Calculated properties

DFT (PBE) run on perovskite LaO3Rh finished: calculated least direct gap = 0.54 eV; vs experimental value: band gap 1.6 eV (perovskite, approximate value)
rev-vdW-DF2 run on I2Pb5S4 (space group #166) finished: net moment = 0.00 μB/atom
r2SCAN meta-GGA run on B2Rh5 (space group #12) finished: net moment = 0.14 μB/atom
DFT (PBE) run on B2LuOTi2 (space group #65) finished: net moment = 0.00 μB/atom
r2SCAN meta-GGA run on Ca3La3Au8 (space group R3) finished: density = 10.19 g/cm³, energy above competing phases = 7 meV/atom, cohesive energy = 4.11 eV/atom, states at Fermi level = 0.74 per eV per atom
r2SCAN meta-GGA run on KMnO2 (space group C2/m) finished: spin polarisation of a current along its best direction = 0.0 %, largest altermagnetic splitting = 0.00 eV, mean altermagnetic splitting = 0.000 eV
r2SCAN+rVV10 run on Mn14Ni8Si7 (space group #225) finished: calculated band gap = 0.00 eV
r2SCAN+U run on NiTeO3·H2O (space group Cc) finished: largest atomic moment = 1.70 μB, magnetisation = 0.00 T, lead of parallel spins over the best other order = -10 meV per magnetic atom
DD-r2SCANH with spin-orbit coupling run on BBaO3Rb (space group #12) finished: calculated band gap = 6.60 eV
r2SCAN meta-GGA run on CsTaF6 (space group F-43m) finished: net moment = 0.00 μB/atom
r2SCAN+U run on Na2NiO6Rh (space group #146) finished: volume = 11.4 Å³/atom
HSEsol run on Na2AuAs (space group Cmcm) finished: calculated band gap = 0.68 eV
r2SCAN+rVV10 run on Sb4Te3 (space group R-3m) finished: energy of formation = -0.09 eV/atom
r2SCAN meta-GGA run on BiMg2GaS5 (space group P3m1) finished: volume = 21.7 Å³/atom
r2SCAN meta-GGA run on PaPtGe (space group P3m1) finished: density = 13.70 g/cm³, cohesive energy = 6.27 eV/atom, states at Fermi level = 0.713 per eV per atom
r2SCAN+U run on NaUOsO6 (space group Pc) finished: volume = 13.5 Å³/atom
r2SCAN meta-GGA run on BrEuF (space group #166) (remark: the magnetic order is undecided) finished: largest atomic moment = 6.74 μB, magnetisation = 1.04 T, lead of parallel spins over the best other order = 0.0 meV per magnetic atom
HSE06 hybrid DFT run on Ba2Bi2O5 (space group #11) finished: calculated band gap = 3.26 eV
r2SCAN meta-GGA run on Br5Cs2SrTl (space group #11) finished: energy of formation = -1.90 eV/atom
r2SCAN+U, with Eu²⁺ and U = 5 eV run on CuEuFTe (space group #129) finished: position of the lowest empty 4f level by r2SCAN+U = 9.4 eV, position of the highest filled 4f level by r2SCAN+U = -1.3 eV
r2SCAN meta-GGA run on CoCsTaTe4 (space group #82) finished: energy of formation = -0.55 eV/atom
r2SCAN+rVV10 run on Au3Bi4La3 (space group #220) finished: energy of formation = -0.95 eV/atom
r2SCAN+U run on Cr2CsF6 (space group #62) finished: calculated least direct gap = 0.46 eV
r2SCAN+U run on F4FeLi (space group #2) finished: volume = 11.1 Å³/atom